* HfO8Ti3 (C2/m): r2SCAN directionally averaged hole effective mass (harmonic mean) 2.327 mₑ
* hafnium germanate (P-4m2): PBEsol (remark: doubtful) directionally averaged hole effective mass (harmonic mean) 1.562 mₑ
* p-chloranil (C6Cl4O2): HSE06+D3 (remark: doubtful) directionally averaged hole effective mass (harmonic mean) 2.486 mₑ
* Ge2H2S3 (R-3), -0.75% (0001) biaxial strain: r2SCAN+D3(BJ) (remark: doubtful: two programs disagree under rev-vdW-DF2) directionally averaged hole effective mass (harmonic mean) 6.087 mₑ
* OS2Y2 (P4/nmm), same cell size and shape as Bi2OS2: r2SCAN+D3(BJ) (remark: doubtful) directionally averaged hole effective mass (harmonic mean) 1.128 mₑ
* La4SeS3O4 (Cm), at 4 GPa: r2SCAN (remark: doubtful) directionally averaged hole effective mass (harmonic mean) 0.854 mₑ
* BiCa5O2P (Cm): mBEEF directionally averaged hole effective mass (harmonic mean) 0.585 mₑ
* chalcopyrite silver indium sulfide: r2SCAN directionally averaged hole effective mass (harmonic mean) 0.357 mₑ
* Pb2S3TeZn2 (Amm2): PBEsol (remark: doubtful: the gap is so narrow that the bands may be inverted) directionally averaged hole effective mass (harmonic mean) 0.483 mₑ
* CdHg3S4 (P-43m), same cell size and shape as MgHg3S4: TASK directionally averaged hole effective mass (harmonic mean) 0.254 mₑ
* Br6HfLi2 (P-31m): LDA directionally averaged hole effective mass (harmonic mean) 0.893 mₑ
* CsKLiSb (P21/m): mBEEF directionally averaged hole effective mass (harmonic mean) 1.980 mₑ